First-principles data

Q: What does harmonic transition-state theory on RPBE//rev-vdW-DF2 give for the surface reaction BH3_ads → BH2_ads + H_ads on Mo(110) with 5.3 × 10¹⁴ cm⁻² of preadsorbed Cl (1.12 nm² cell) (remark: any barrier to entering the layer is left out)?
A: The log10 γ (reaction probability per gas-phase collision with the surface, no blocking by the layer, 300 °C) is 0.0.